Simulation summary

According to GGA-PBEsol, C4K3O4Rb (Amm2, No. 38) has a mean atomic volume of 16.5 Å3/atom.

According to r2SCAN meta-GGA, CrHf2N4Ti2 (Cm, No. 8) has a mean atomic volume of 11.3 Å3/atom.